First-principles data

| Compound | Space group | Case | Method | Remark | Result |
|---|---|---|---|---|---|
| CaY8 | I4/mmm | neutral carbon in an interstitial position (C_{i}), calculated in a cell of 27 atoms | r2SCAN+D3(BJ) | - | density of states within about 0.4 eV of the Fermi level 1.538 states/eV per atom |
| Ti5Ta5W2 | C2/m | substitutional niobium on the tantalum site (Nb_{Ta}) (site 1 of 3), site fraction 1/15 | GGA-PBEsol | - | density of states within about 0.4 eV of the Fermi level 1.361 states/eV per atom |
| VSnSe4 | - | S substituting for Se (next to 2 Sn and 1 V) in a sheet, 4.17% S | mBEEF | doubtful: the cells may differ in a second way, such as a distortion that only some of them made, so their differences needn't come from the stated change | density of states within about 0.4 eV of the Fermi level 0.322 states/eV per atom; spin polarisation near the Fermi level 50.08 %; largest spin moment on one atom 1.766 μB |
| MnRh6Pt | Pmmm | - | r2SCAN+rVV10 | - | density of states within about 0.4 eV of the Fermi level 1.277 states/eV per atom; largest spin moment on one atom 3.795 μB |